## CrAgKCl6 (C2, No. 5)
hybrid DFT (HSE06) results
largest sphere-integrated Cr moment magnitude: 2.73 μ_B
largest sphere-integrated Ag moment magnitude: 0.42 μ_B
largest sphere-integrated Cl moment magnitude: 0.12 μ_B

## AlZn2IrLa (Imm2, No. 44)
DFT (r2SCAN) results
K_0: 94 GPa

## MnBiPbO6 (P-31c, No. 163)
hybrid DFT (HSE06) results
calculated band gap: 0.2 eV

## ZnPt3O8 (R-3m)
hybrid DFT (HSE06) results
largest sphere-integrated O moment magnitude: 0.20 μ_B
largest sphere-integrated Pt moment magnitude: 0.19 μ_B